Simulation summary

| compound | space group | functional | net magnetization [Bohr magnetons per atom] |
|---|---|---|---|
| PdCuAsO | P4/nmm | r2SCAN | 0.0 |